Calculated properties

1. alpha-Al2O3 [R-3c], Cl on O's site next to Zn on Al's site, charge +1, spin 1/2, about C1 symmetry, nucleus: O with 3 Al at 1.87 to 2.03 Å, with the most spin: HSE06 principal ¹⁷O hyperfine value (smallest in size) 63.1 MHz, principal ¹⁷O hyperfine value (middle in size) 63.5 MHz, principal ¹⁷O hyperfine value (largest in size) -284 MHz, core-polarization part of the isotropic ¹⁷O hyperfine coupling 97.8 MHz
2. amorphous Al2O3 between Mo(110) electrodes with 6.2 more O per nm², Al atom (bonded to 4 O at 1.79 to 2.08 Å; 1.9 Å from the defect's centre; 2.9 Å into the amorphous Al2O3 from the electrode's outer plane) at an O vacancy (3.7 Å into the amorphous Al2O3 from the electrode's outer plane) in a stack: r²SCAN ΔSCF (remark: atoms' shifts narrowly missed their lab check; one small model of the interface; the stack has a lower, rebuilt form; a final state screened by an electron from the metal, up to 1 eV under the poorly screened one; the shift's zero is unsure by a few tenths of an eV; the frozen core made Al's shifts 12% off in test molecules) core-level Al 2p binding-energy shift (relative to the mean line 3 to 5.5 Å from the metal in the amorphous Al2O3 without the defect) -0.31 eV
3. 3C-carborundum [F4̄3m], Sc_Si defect, 3C structure, defect charge 0, electron spin 1/2, nearly C3v-symmetric: DD-PBE0 on HSE06 geometries net spin on all the C atoms 0.85 electrons, net spin on all the Sc atoms 0.11 electrons, net spin on all the Si atoms 0.04 electrons
4. reaction WBr5(g) + 15/17 (CH3)3CNH2(g) → W(s) + 20/17 CH3CCH(g) + 0.4412 N2(g) + 5 HBr(g): rev-vdW-DF2 (remark: this method missed its lab check, putting depositions too far uphill) electronic reaction energy 5.05 eV, reaction free energy with each gas at 1 bar (200 °C) 1.12 eV, reaction free energy with each gas at 1 bar (300 °C) 0.44 eV, reaction free energy with each gas at 1 bar (400 °C) -0.23 eV
5. o-hafnium dioxide [Pca2₁], Crᵢ diffusion, path: the lowest for long-range travel along one line, charge 0: PBEsol (remark: a change of spin could lower the barrier; the supercell may bias an open shell's anisotropy; not checked against measurements) slope of the migration barrier with tensile biaxial strain in the (001) plane -127 meV/%, slope of the migration barrier with tensile strain under uniaxial stress along [100] -51 meV/%
6. HCl/Si(111)-(2×2) (adatoms plus rest atoms) at 7.8 HCl nm⁻², from the clean surface, simulation cell with a 1.53 nm² cross-section parallel to the surface: r²SCAN+rVV10 (remark: a rebuilt layer, which a real surface needn't reach; from a provisional projection) mean Cl-Si ICOHP (added Cl bonded to 1 Si) -7.21 eV, mean Cl-Si bond order ICOBI (added Cl bonded to 1 Si) 0.89
7. intermediate in aqueous H₂O₂ oxidation of the Zn-Se bond in the Zn(OH)(H₂O)₂-SeH ZnSe cluster model, 3 further explicit waters, etchant at 1 mol/L, multistep oxidation; at this point: with the bond whole and a new group other than water on the metal: ωB97M-V/SMD//B3LYP-D4 Zn-Se Wiberg bond order (bond to the leaving group) 0.39, intrinsic atomic orbital charge on the central Zn 1.46 e, intrinsic atomic orbital charge on the leaving Se -0.80 e
8. amorphous In-Zn oxide (In:Zn = 5:1), O atom (neighbours In at 2.08 Å (which has 5 O), In at 2.12 Å (5 O), In at 2.15 Å (6 O); 3.88 Å from the defect) at an O vacancy (charge 0; the missing O was bonded to 3 In; nearest metals In at 1.6 Å, In at 1.7 Å, In at 2.0 Å and In at 3.8 Å): r2SCAN (remark: such values missed their lab check; a learned potential made the glass; the sign means little, as η is near 1) quadrupole coupling C_Q of ¹⁷O -2.60 MHz, field-gradient asymmetry η 0.84
9. amorphous 1:1:2 indium-gallium-zinc oxide, O atom (bonded to 1 Ga and 3 Zn; 3.66 Å from the defect) at interstitial H (charge +1; as a hydroxyl; nearest metals Ga at 2.5 Å, In at 2.6 Å, In at 2.7 Å, Ga at 2.9 Å and Zn at 3.0 Å): r2SCAN (remark: not checked against measurements; a learned potential made the glass; without the cell's charged background, about 0.2 eV higher per unit of positive charge; with the core hole its sign may differ) initial-state O 1s binding-energy shift (relative to its element's mean in the defect-free film) 0.15 eV, initial-state O 1s binding-energy shift (relative to the same atom without the defect) 0.37 eV
10. clean GaAs(111)A-2×2, reaction Ga(C2H5)3(g) → Ga(C2H5)2* + C2H5* (dissociative adsorption; Ga(C2H5)2 goes to the As atom and C2H5 to the Ga atom) at two bonded surface atoms (bare Ga and bare As), 1.66 nm² cell: transition-state theory on r²SCAN+rVV10 (remark: this method missed its lab check on barriers) log10 of the rate constant of crossing the barrier in s⁻¹ (from the adsorbed state, 400 °C) 11.3, log10 of the rate constant of crossing the barrier in s⁻¹ (from the adsorbed state, 550 °C) 11.4, log10 of the rate constant of crossing the barrier in s⁻¹ (from the adsorbed state, 700 °C) 11.5
11. •N≡Ga3 dangling bond with an added F, near the interface of Si₃N₄ on polar-face GaN, 1.1 Å into the GaN from its (0001̄) nitrogen-face interface with Si₃N₄ (interface 2): r2SCAN (remark: one site in one model; the site was built around H, so may be tight; a lower structure may be missing; a nearby site is lower; a lower state of another sort isn't counted; not checked against measurements) binding energy (positive if bound) relative to a free F atom (charge 0 before and after) 2.65 eV, binding energy (positive if bound) relative to a free F atom (Fermi level at the VBM of GaN) 2.65 eV
12. CdS [P63mc], wurtzite structure, in tension along [2-1-10], other stresses relaxed: r2SCAN strain energy (at 20% tensile strain) 107.0 meV/atom, strain energy (at 20.6% tensile strain) 111.6 meV/atom, strain energy (at 21.2% tensile strain) 116.1 meV/atom
13. zinc-blende InP [F-43m], interstitial P, charge -1, C2 symmetry, atom: the defect's P, with 1 P and 2 In as neighbours: r2SCAN (remark: may depend on the cell's size and k-points) on-site force constant (stiffest axis, with all other atoms held) 16.5 eV/Å², on-site force constant (middle axis, with all other atoms held) 10.5 eV/Å², on-site force constant (softest axis, with all other atoms held) 5.36 eV/Å²
14. TiAl3 [I4/mmm], Ar migration by the interstitial mechanism, at rest Ar takes a site of Al and pushes that atom out, in the slowest direction, along [001]: r²SCAN + harmonic transition-state theory (remark: not checked against measurements; the lowest interstitial has a host atom off its site, which may take a high barrier to reach; in the undisturbed crystal it would dissolve less, bind to vacancies much more strongly and perhaps move faster; one saddle of the network is mostly a move of host atoms, with an assumed prefactor; most of the impurity would be trapped at vacancies, so a measured diffusivity would be lower; reaching this path from the most stable site may cost more) log10 of the diffusivity in m²/s (100 °C) -32.7, log10 of the diffusivity in m²/s (400 °C) -21.2, log10 of the diffusivity in m²/s (800 °C) -15.9, activation energy of diffusion (Arrhenius slope at 400 °C) 1.91 eV, log10 of the diffusion prefactor D0 in m²/s (400 °C) -6.9
15. zinc-blende GeSi [F-43m], Ca on Ge's site: HSE06 (remark: not converged with the cell's size; a charge may not be stable) transition level above valence band (+1/0) 0.18 eV, transition level below conduction band (+1/0) 0.91 eV
16. pristine Mo(110) slab, band of the up-and-down vibration of H bonded to three Mo (mixed with the in-plane vibration of H bonded to three Mo; one mode per cell) at the reacting site after the step NMe2* → MeN=CH2* + H* (earlier: NMe2 is adsorbed alone), cell covering 1.1 square nanometres: rev-vdW-DF2 (remark: such values missed their lab check in r2SCAN+rVV10; the product may have lower forms) harmonic wavenumber 1224 cm-1
17. a-ZrSiO₄, one H2O molecule, energetically preferred site in one glass model, centered 2.28 Å from the nearest atom of the unperturbed network, closest approach H–O at 1.59 Å: r²SCAN on r²SCAN+rVV10 geometries (remark: not checked against measurements; a learned potential made the glass; bonds of the glass change; for the intact gas, which may also react with the glass) solution energy (from the free gas, negative if bound) -0.91 eV
18. diamond-cubic Ge [Fd-3m], Y on Ge's site, at the measured lattice, charge 0, spin 1/2, about C3v symmetry, nucleus: Ge with 4 Ge at 2.45 to 2.48 Å, 4.35 Å from the atom with the most spin, mean of 3 alike: HSE06 (remark: this charge is never the stable one; probably depends on the cell's size; sensitive to the k-mesh; the isotropic part lacks core polarization) principal ⁷³Ge hyperfine value (smallest in size) -4.67 MHz, principal ⁷³Ge hyperfine value (middle in size) -4.76 MHz, principal ⁷³Ge hyperfine value (largest in size) -9.58 MHz
19. amorphous In-Zn oxide (In:Zn = 2:1), O atom (bonded to 3 In and 1 Zn at 1.95 to 2.26 Å), defect-free, quenched sample 6: r²SCAN with semicore states (remark: such values missed their lab check; a learned potential made the glass) quadrupole coupling C_Q of ¹⁷O 2.14 MHz
20. bare InAs(110) surface, etch step (*As)2(*AsCl)InCl → the surface without it + InCl(g) (InCl leaving; once the site has reacted with 1 Cl2), simulation cell with a 1.57 nm² cross-section parallel to the surface: HSE06-D3(BJ)//r²SCAN+rVV10 (remark: not checked against measurements; it's only for a move to another site; other bonds change too) reaction energy (to the adsorbed products, before desorption) 1.64 eV
21. single interstitial Co atom in a-Ta₃N₅, q = +1, E_F = E_g/2 above the VBM, average of the lowest-energy sites of all cells: r2SCAN (remark: not checked against measurements; a learned potential made the glass; the glass settled further in some cells) solution energy (against bulk Co) -0.61 eV, solution energy (against a free Co atom) -5.24 eV
22. the reactant complex of the gas-phase ligand exchange WH3Br2 + BH3 → WH4Br + BH2Br, doublet: ωB97X-D3(BJ) W-Br distance (bond that the reaction breaks) 2.40 Å, W-Br Mayer bond order (bond that the reaction breaks) 1.17, B-H distance (bond that the reaction breaks) 1.30 Å, B-H Mayer bond order (bond that the reaction breaks) 0.57, W-H distance (bond that the reaction forms) 1.90 Å, W-H Mayer bond order (bond that the reaction forms) 0.38
23. bilayer of SnSSe (Se-Sn-S from the bottom) on SnSSe (S-Sn-Se from the bottom) sliding from AbC AcB to AbC BaC stacking, site order: bottom to top, uppercase = anion: optB86b-vdW (remark: not checked against measurements; sensitive to the choice of valence shells) interlayer binding energy 20.89 meV/Å², sliding barrier 21.02 meV per unit cell, sliding barrier per area 1.725 meV/Å², peak interlayer shear stress 403 MPa
24. SiO₂/4H-SiC (polar faces, model 4), C atom (bonded to 1 O at 1.40 Å and 3 C at 1.63 to 1.67 Å; bonded to the added O; 0.9 Å into the 4H-SiC from the interface at the Si face (0001) of 4H-SiC) at a regular C-C bond with added O (charge 0; 0.5 Å into the 4H-SiC from the interface at the Si face (0001) of 4H-SiC) in a stack: HSE06 (remark: one small model of the interface; a bond of the stack has broken; the named bond stays whole, and another breaks) intrinsic-atomic-orbital (IAO) charge of C (ground state) 0.29 e